First-principles data

With DFT-r2SCAN, we obtain for an O atom (bonded to 1 In and 2 Ga; 3.87 Å from the defect) at an O vacancy (charge +2; the missing O was bonded to 3 Ga; nearest metals Ga at 2.4 Å, Ga at 2.7 Å, Ga at 2.9 Å, Ga at 3.3 Å and Ga at 3.5 Å) in a-In–Ga–Zn–O with cation ratio In:Ga:Zn = 1:4:1 (remark: not checked against measurements; a learned potential made the glass; without the cell's charged background, about 0.2 eV higher per unit of positive charge; with the core hole its sign may differ) an O 1s binding energy shift in the initial-state approximation, relative to the O mean in the pristine film of -0.30 eV and an O 1s binding energy shift in the initial-state approximation, relative to the same atom without the defect of -0.04 eV.

Calculations on an O atom (bonded to 2 In and 2 Zn; 3.87 Å from the defect) at interstitial H (charge +1; as a hydroxyl; nearest metals In at 2.4 Å, In at 2.4 Å, Ga at 2.4 Å, Zn at 2.6 Å and Zn at 3.2 Å) in a-In–Ga–Zn–O with cation ratio In:Ga:Zn = 3:1:2 with DFT-r2SCAN (remark: not checked against measurements; a learned potential made the glass; without the cell's charged background, about 0.2 eV higher per unit of positive charge; with the core hole its sign may differ) yield an O 1s binding energy shift in the initial-state approximation, relative to the O mean in the pristine film of -0.01 eV and an O 1s binding energy shift in the initial-state approximation, relative to the same atom without the defect of 0.09 eV.